Simulation summary

DFT-PBEsol run on AlMn2Ti (P4/mmm), Cu-on-Mn substitution, 1 in 16 finished: lattice constant a = 4.076 Å, lattice constant c = 3.057 Å, mean distance from the doped site to its 8 nearest neighbours = 2.574 Å, change in volume per atom = -0.100 %
r²SCAN+D3(BJ) run on VSn2PtS8 (Cm) finished: lattice constant a = 13.10 Å, lattice constant b = 3.553 Å, lattice constant c = 12.22 Å, density = 4.871 g/cm³, mean distance to the nearest neighbour = 2.439 Å, β of the conventional cell = 117.5 °
DFT (r2SCAN) run on weberite-type Na2Te2O7, N-on-O substitution (3-fold site), 1 in 28 finished: lattice constant a = 7.262 Å, lattice constant b = 10.14 Å, lattice constant c = 7.477 Å, mean distance from the doped site to its 2 nearest neighbours = 2.006 Å, change in volume per atom = 0.537 %
DFT (r2SCAN) run on SnSi9 (Cm), Al-on-Si substitution (site 4 of 5), 1 in 45 finished: lattice constant a = 6.815 Å, lattice constant b = 19.67 Å, lattice constant c = 3.922 Å, mean distance from the doped site to its 4 nearest neighbours = 2.478 Å, change in volume per atom = 0.427 %
DFT (r2SCAN) run on AgHg2BSe4 (I-4) finished: lattice constant a = 5.815 Å, lattice constant c = 11.44 Å, density = 7.173 g/cm³, mean distance to the nearest neighbour = 2.303 Å, mean distance from Hg to its 4 nearest neighbours = 2.708 Å
DFT-PBEsol run on Y2ScIn3Se6 (C2/m) finished: lattice constant a = 6.940 Å, lattice constant b = 11.97 Å, lattice constant c = 7.908 Å
DFT (r2SCAN) run on Sn2CaS3 (I4/mmm), In-on-Sn substitution, 1 in 10 finished: lattice constant a = 4.072 Å, lattice constant c = 17.43 Å, mean distance from the doped site to its 6 nearest neighbours = 2.885 Å, change in volume per atom = -0.617 %
hybrid DFT (HSE06) run on CoCu2Br4 (I-42m) finished: lattice constant a = 5.794 Å, lattice constant c = 11.10 Å, density = 4.505 g/cm³, mean distance to the nearest neighbour = 2.445 Å, shortest distance between two atoms = 2.430 Å
DFT (r2SCAN) run on BaMgPt2In (I-4m2), Ni substituting for Pt, 25% Ni finished: lattice constant a = 4.417 Å, lattice constant c = 11.77 Å, mean distance from the doped site to its 5 nearest neighbours = 2.681 Å, change in volume per atom = -1.923 %
DFT (r2SCAN) run on CoTiSi (P-62m), Ag-on-Co substitution, 1 in 9 finished: lattice constant a = 6.017 Å, lattice constant c = 3.708 Å, mean distance from the doped site to its 12 nearest neighbours = 2.714 Å, change in volume per atom = 2.507 %
DFT (r2SCAN) run on SnS2 (Fd-3m), Au-on-Sn substitution, 12.5% Au finished: lattice constant a = 10.40 Å, mean distance from the doped site to its 6 nearest neighbours = 2.513 Å, change in volume per atom = -0.951 %
hybrid DFT (HSE06) run on ZnCd2MgS4 (R3m) finished: lattice constant a = 4.036 Å, lattice constant c = 39.78 Å, density = 3.931 g/cm³, mean distance to the nearest neighbour = 2.446 Å, shortest distance between two atoms = 2.347 Å
DFT (r2SCAN) run on B2 RuTi (Pm-3m), Si-on-Ti substitution, 1 in 16 finished: lattice constant a = 3.057 Å, mean distance from the doped site to its 8 nearest neighbours = 2.627 Å, change in volume per atom = -0.958 %
DFT (r2SCAN) run on AlZnCa (C2/m), Au-on-Zn substitution, 1 in 12 finished: lattice constant a = 9.597 Å, lattice constant b = 5.555 Å, lattice constant c = 5.596 Å, mean distance from the doped site to its 6 nearest neighbours = 2.792 Å, change in volume per atom = -0.065 %
DFT (r2SCAN) run on ZnIr4Ca2Ge3 (C222), Ga-on-Ge substitution (5-fold site), 1 in 9 finished: lattice constant a = 5.921 Å, lattice constant b = 5.923 Å, lattice constant c = 10.19 Å, mean distance from the doped site to its 5 nearest neighbours = 2.493 Å, change in volume per atom = 0.203 %
DFT (r2SCAN) run on Ga3RhSr (I4mm) finished: lattice constant a = 4.366 Å, lattice constant c = 10.59 Å
DFT (r2SCAN) run on Ba2CdAsBi (Cmc21), C-on-As substitution, 1 in 6 finished: lattice constant a = 4.651 Å, lattice constant b = 17.82 Å, lattice constant c = 8.586 Å, mean distance from the doped site to its 2 nearest neighbours = 2.370 Å, change in volume per atom = -2.311 %
DFT (r2SCAN) run on Ni2FeTaO6 (R3), N substituting for O (site 1 of 2), 1 in 24 finished: lattice constant a = 5.063 Å, lattice constant c = 13.96 Å, mean distance from the doped site to its 4 nearest neighbours = 1.975 Å, change in volume per atom = -0.503 %
DFT (r2SCAN) run on BaMg2Ga6 (Immm) finished: lattice constant a = 4.334 Å, lattice constant b = 7.632 Å, lattice constant c = 11.97 Å, density = 5.066 g/cm³, mean distance to the nearest neighbour = 2.651 Å, shortest distance between two atoms = 2.497 Å
DFT (r2SCAN) run on Ta2N (P-31m), Mo-on-Ta substitution, 1 in 18 finished: lattice constant a = 5.276 Å, lattice constant c = 4.935 Å, mean distance from the doped site to its 3 nearest neighbours = 2.143 Å, change in volume per atom = -0.442 %
DFT-PBEsol run on RuCrNbTa, film, in (110) orientation,, about 11 Å thick finished: lattice constant a = 4.372 Å, lattice constant b = 6.225 Å, mean distance to the nearest neighbour = 2.593 Å, height between the outermost atoms = 8.804 Å
DFT (r2SCAN) run on Fe3C (P6322) finished: lattice constant a = 4.665 Å, lattice constant c = 4.320 Å [experiment: a = 4.77, c = 4.35 Å (ε)]
DFT-PBEsol run on Fe2Hf3Si4 (C2/m) finished: lattice constant a = 9.691 Å, lattice constant b = 3.892 Å, lattice constant c = 7.424 Å
DFT (r2SCAN) run on CdGa2Se2Te2 (P1) finished: lattice constant a = 5.993 Å, lattice constant b = 6.060 Å, lattice constant c = 7.007 Å
DFT (r2SCAN) run on LaRbSe2 (R-3m), Br-on-Se substitution, 6.25% Br finished: lattice constant a = 4.457 Å, lattice constant c = 23.86 Å, mean distance from the doped site to its 3 nearest neighbours = 3.214 Å, change in volume per atom = -0.302 %
DFT (r2SCAN) run on In3Sc5N8 (P4mm), S-on-N substitution (site 8 of 8), 3.12% S finished: lattice constant a = 3.240 Å, lattice constant c = 18.41 Å, mean distance from the doped site to its 6 nearest neighbours = 2.481 Å, change in volume per atom = 1.763 %
DFT (r2SCAN) run on PdCs2I2Cl4 (I4/mmm), K-on-Cs substitution, 1 in 8 finished: lattice constant a = 8.190 Å, lattice constant c = 8.894 Å, mean distance from the doped site to its 18 nearest neighbours = 4.032 Å, change in volume per atom = -1.052 %
DFT (r2SCAN) run on L12 Pd3V, Cd-on-vanadium substitution, 1 in 8 finished: lattice constant a = 3.889 Å, mean distance from the doped site to its 12 nearest neighbours = 2.811 Å, change in volume per atom = 0.566 %
DFT (r2SCAN) run on Tl6SBr4 (P4/mnc) finished: lattice constant a = 8.812 Å, lattice constant c = 9.437 Å
DFT (r2SCAN) run on Cu3Pd4Pt (Pmma) finished: lattice constant a = 8.851 Å, lattice constant b = 5.385 Å, lattice constant c = 4.638 Å
DFT (r2SCAN) run on In3AuNi2Y3 (P31m) finished: lattice constant a = 7.601 Å, lattice constant c = 3.793 Å
DFT (r2SCAN) run on Cu3MgCa2As4 (P-4m2) finished: lattice constant a = 4.243 Å, lattice constant c = 10.37 Å